First-principles data

At the GW (G0W0 from PBEsol) level, Ge5Si3 (P3m1, trigonal) shows a computed minimum direct energy gap of 0.735 eV.